First-principles data

* gaseous V(SH)2, name: bis(sulfanyl)vanadium: ωB97M-V//ωB97X-D3(BJ) spin multiplicity of the ground state 4
* gaseous CoCl2⁺, cation of: cobalt dichloride: ωB97M-V//ωB97X-D3(BJ) spin multiplicity of the ground state 5
* gaseous CuH(dmap)⁺, rearranged, cation of: (1-dimethylamino-2-propoxo)hydridocopper: ωB97M-V//ωB97X-D3(BJ) spin multiplicity of the ground state 1
* gaseous MoH2Cl⁻, anion of: chlorodihydridomolybdenum: ωB97M-V//ωB97X-D3(BJ) spin multiplicity of the ground state 5